Calculated properties

According to r2SCAN, PdRhNi<sub>3</sub> (P-1) has an average Bader volume of Ni of 10.8 Å^3, an average Bader volume of Rh of 14.4 Å^3 and an average Bader volume of Pd of 14.7 Å^3.

At the r2SCAN level, GeSi<sub>3</sub> (P-4m2) shows an average Bader volume of Ge of 23.2 Å^3 and an average Bader volume of Si of 19.9 Å^3.

According to r2SCAN+U, TaCoSr<sub>3</sub>O<sub>7</sub> (Aea2) has an average Bader volume of Sr of 16.5 Å^3, an average Bader volume of Co of 7.7 Å^3, an average Bader volume of Ta of 8.8 Å^3 and an average Bader volume of O of 13.7 Å^3.

According to r2SCAN, In<sub>6</sub>Ni<sub>3</sub>Pr (Pmmn) has an average Bader volume of Pr of 22.5 Å^3, an average Bader volume of Ni of 15.2 Å^3 and an average Bader volume of In of 21.9 Å^3.

According to r2SCAN+rVV10, SnK<sub>2</sub>SbH (P2<sub>1</sub>/m) has an average Bader volume of K of 23.9 Å^3, an average Bader volume of Sn of 39.7 Å^3, an average Bader volume of Sb of 54.9 Å^3 and an average Bader volume of H of 13.8 Å^3.

At the r2SCAN+rVV10 level, RuFeSb<sub>6</sub> (C2/m) shows an average Bader volume of Fe of 14.0 Å^3, an average Bader volume of Ru of 19.4 Å^3 and an average Bader volume of Sb of 27.4 Å^3.

At the r2SCAN+rVV10 level, TlGeSbSe<sub>3</sub> (P2<sub>1</sub>/m) shows an average Bader volume of Tl of 30.2 Å^3, an average Bader volume of Ge of 18.9 Å^3, an average Bader volume of Sb of 21.2 Å^3 and an average Bader volume of Se of 31.5 Å^3.

According to r2SCAN+rVV10, C11H10N2O6 (P-1) has an average Bader volume of C of 8.3 Å^3, an average Bader volume of H of 5.9 Å^3, an average Bader volume of O of 15.7 Å^3 and an average Bader volume of N of 8.9 Å^3.

According to r2SCAN, Nb<sub>2</sub>TiO<sub>7</sub> (P1) has an average Bader volume of Ti of 7.2 Å^3, an average Bader volume of Nb of 9.4 Å^3 and an average Bader volume of O of 14.9 Å^3.

At the r2SCAN level, Al<sub>4</sub>Ag<sub>4</sub>La<sub>3</sub> (Immm) shows an average Bader volume of La of 24.2 Å^3, an average Bader volume of Ag of 27.9 Å^3 and an average Bader volume of Al of 18.9 Å^3.

According to r2SCAN+U, Fe<sub>4</sub>ZnCu<sub>3</sub>O<sub>12</sub> (Im-3) has an average Bader volume of Cu of 8.8 Å^3, an average Bader volume of Zn of 10.4 Å^3, an average Bader volume of Fe of 7.1 Å^3 and an average Bader volume of O of 10.8 Å^3.

At the r2SCAN level, VRhO<sub>4</sub> (Pnc2) shows an average Bader volume of Rh of 11.4 Å^3, an average Bader volume of V of 6.5 Å^3 and an average Bader volume of O of 10.6 Å^3.